Simulation summary

We ran hybrid DFT (HSE06) on cadmium tellurate in Pbcn, No. 60 and found that its calculated band gap is 2.75 eV. When Fe₈Co₂Si in C2/m, No. 12 is calculated with DFT (r2SCAN), the largest atom-resolved magnetic moment is 2.83 μB, the saturation magnetization is 2.25 T, the absolute value of the spin polarization at E_F is 31 % and the E(lowest non-FM order) − E(FM) is 57 meV per magnetic atom. When dinickel boride in Pa3̄, No. 205 is calculated with DFT (r2SCAN), the heat of formation is -0.16 eV/atom. Experiment gives Ni2B (tetragonal, I4/mcm) a formation enthalpy of -63.8 kJ/mol (298 K). We ran r2SCAN+rVV10 on Ba20OTe19 in P-1 and found that its bulk modulus B_0 is 29 GPa. When Zr₂Co₃Al in P4₃32, No. 212 is calculated with DFT (r2SCAN), the heat of formation is -0.33 eV/atom. When strontium pyrotantalate in Pnnm, No. 58 is calculated with DFT (r2SCAN), the heat of formation is -3.31 eV/atom. We ran vdW-DF3-opt2 on RuW₁₈S₃₅ in P3m1, No. 156 (remark: the magnetic order is undecided) and found that its net magnetic moment μ is 0.04 μB per atom. When copper(I) vanadate in I4̄2m, No. 121 is calculated with DFT (PBEsol), the heat of formation is -1.21 eV/atom. We ran DFT (r2SCAN) on Nb₆HgAl in P4/nmm, No. 129 and found that its ρ_calc is 8.87 g/cm3, its decomposition energy ΔE_d (compound minus competing phases) is 48 meV atom⁻¹, its cohesive energy (E_coh) is 5.41 eV/atom and its DOS(E_F) is 0.72 per eV per atom. We ran DFT (r2SCAN) on pseudocubic Si₃P₄ (311) in P4̄3m, No. 215 (remark: may be polar) and found that its surface energy is 0.97 J/m^2. We ran DFT (r2SCAN) on Sc₂MgC in R3̄m, No. 166 and found that its ρ_calc is 2.67 g/cm3, its decomposition energy ΔE_d (compound minus competing phases) is 102 meV atom⁻¹, its cohesive energy (E_coh) is 4.69 eV/atom and its DOS(E_F) is 0.41 per eV per atom. When Sr₂Zn₃O₅ in Immm, No. 71 is calculated with DFT (r2SCAN), the volume is 12.9 Å^3/atom.